Calculated properties

We ran r2SCAN with HSE06's shift on glassy silicon (mass density 2.262 g cm⁻³) (remark: a learned potential made the glass; this method failed a lab check: refractive index) and found that its n at 633 nm is 4.249.